Simulation summary

Compound & System & Functional & Remark & Result \\
\hline
Nb atom at the [1$\bar{1}$00]-axis symmetric tilt grain boundary on the (11$\bar{2}$3) plane of hcp Ru & one solute atom per 0.83 nm² & r²SCAN & not checked against measurements; the host has moments that may be an artifact & ΔE$_{seg}$,FS from substitutional bulk Ru, minimum-energy site on either fracture surface, negative if bound -0.66 eV \\
Fe at the Ru(0001)/TiN(111) coincidence interface with Ti-terminated TiN & one solute atom per 1.01 nm², matched at 16:13 surface cells, rotated by 13.9°, TiN strained by 0.3% and 0.3% & r²SCAN & not checked against measurements; an idealized interface, with no sites tried inside the TiN; the conductor would break within itself first & free-surface segregation energy in ruthenium, solute on the Ru fracture surface, referenced to a bulk substitutional site (negative if bound) -0.51 eV \\